First-principles data

According to r2SCAN meta-GGA, Ti2Y2Ge2N in I4/mmm has a wavelength (dip in reflectance) of 420 nm and a reflectance (dip in reflectance) of 39 %.

According to r²SCAN+rVV10, Ga2K3As2 in Immm has a wavelength (dip in reflectance) of 490 nm and a reflectance (dip in reflectance) of 26 %.

According to r2SCAN meta-GGA, Ru5Nb4Mg in P4/mmm has a wavelength (dip in reflectance) of 740 nm and a reflectance (dip in reflectance) of 52 %.

According to r2SCAN meta-GGA, AuBa in Fm-3m has a wavelength (dip in reflectance) of 420 nm and a reflectance (dip in reflectance) of 0.0 %.

According to r2SCAN meta-GGA, RhLaAsN in P4/nmm has a wavelength (dip in reflectance) of 600 nm and a reflectance (dip in reflectance) of 30 %.

According to r2SCAN meta-GGA, AlGaCu4TiSc in P4/mmm has a wavelength (dip in reflectance) of 520 nm and a reflectance (dip in reflectance) of 37 %.

At the r2SCAN meta-GGA level, In2AgNa3 in Fd-3m shows a wavelength (dip in reflectance) of 520 nm and a reflectance (dip in reflectance) of 54 %.

At the r2SCAN meta-GGA level, Al5FeLa in P4/mmm shows a wavelength (dip in reflectance) of 460 nm and a reflectance (dip in reflectance) of 53 %.

At the r2SCAN meta-GGA level, Al6AgPd5 in P2/m shows a wavelength (dip in reflectance) of 560 nm and a reflectance (dip in reflectance) of 17 %.

According to r²SCAN+rVV10, AuAgCs2Cl6 in Fm-3m has a wavelength (dip in reflectance) of 410 nm and a reflectance (dip in reflectance) of 2 %.

At the r2SCAN meta-GGA level, CaNi6Sn6 in Immm shows a wavelength (dip in reflectance) of 530 nm and a reflectance (dip in reflectance) of 46 %.

At the r²SCAN+rVV10 level, TlCsSb in P-1 shows a wavelength (dip in reflectance) of 700 nm and a reflectance (dip in reflectance) of 31 %.

According to r2SCAN meta-GGA, NiPrGe3 in Cmmm has a wavelength (dip in reflectance) of 410 nm and a reflectance (dip in reflectance) of 46 %.

According to r2SCAN meta-GGA, CuPdMgSi in F-43m has a wavelength (dip in reflectance) of 700 nm and a reflectance (dip in reflectance) of 16 %.

According to r²SCAN+rVV10, Tl2Cs3Br7 in I4/mmm has a wavelength (dip in reflectance) of 440 nm and a reflectance (dip in reflectance) of 8 %.

At the r²SCAN+rVV10 level, AuFr3Po in P6_3/m shows a wavelength (dip in reflectance) of 690 nm and a reflectance (dip in reflectance) of 12 %.

According to r2SCAN meta-GGA, Pd3NiSc4 in P4/mmm has a wavelength (dip in reflectance) of 450 nm and a reflectance (dip in reflectance) of 26 %.

According to r2SCAN meta-GGA, BiPd2Y in Pmmn has a wavelength (dip in reflectance) of 400 nm and a reflectance (dip in reflectance) of 39 %.

According to r²SCAN+rVV10, La3PTe2 in P-3m1 has a wavelength (dip in reflectance) of 670 nm and a reflectance (dip in reflectance) of 12 %.

According to r2SCAN meta-GGA, Y3Cu4Au2 in C2/m has a wavelength (dip in reflectance) of 460 nm and a reflectance (dip in reflectance) of 39 %.

According to r2SCAN meta-GGA, ZnRu2La4 in R-3m has a wavelength (dip in reflectance) of 660 nm and a reflectance (dip in reflectance) of 49 %.

At the r2SCAN meta-GGA level, Ni2IrPd in R-3m shows a wavelength (dip in reflectance) of 460 nm and a reflectance (dip in reflectance) of 64 %.

According to r2SCAN meta-GGA, LuB2C2 in P4/mbm has a wavelength (dip in reflectance) of 440 nm and a reflectance (dip in reflectance) of 22 %.

At the r2SCAN meta-GGA level, Y2Zn5Ga3 in Ibam shows a wavelength (dip in reflectance) of 580 nm and a reflectance (dip in reflectance) of 51 %.

At the r2SCAN meta-GGA level, SnMgLaCa in F-43m shows a wavelength (dip in reflectance) of 700 nm and a reflectance (dip in reflectance) of 47 %.

According to r2SCAN meta-GGA, AgY2O2 in I4/mmm has a wavelength (dip in reflectance) of 550 nm and a reflectance (dip in reflectance) of 21 %.

At the r2SCAN meta-GGA level, Ga2Y4C in I4/mmm shows a wavelength (dip in reflectance) of 440 nm and a reflectance (dip in reflectance) of 47 %.

At the r2SCAN meta-GGA level, InNiCo2C in P4/mmm shows a wavelength (dip in reflectance) of 390 nm and a reflectance (dip in reflectance) of 33 %.

According to r2SCAN meta-GGA, AlZnLa in Pnma has a wavelength (dip in reflectance) of 660 nm and a reflectance (dip in reflectance) of 57 %.

At the r2SCAN meta-GGA level, Ga4PtRh3La2 in P-4m2 shows a wavelength (dip in reflectance) of 630 nm and a reflectance (dip in reflectance) of 48 %.

At the r2SCAN meta-GGA level, ordered Ba0.5Sr0.5Ge in Pmc2_1 shows a wavelength (dip in reflectance) of 520 nm and a reflectance (dip in reflectance) of 39 %.

According to r2SCAN meta-GGA, Sr3CaPd8 in R3m has a wavelength (dip in reflectance) of 740 nm and a reflectance (dip in reflectance) of 57 %.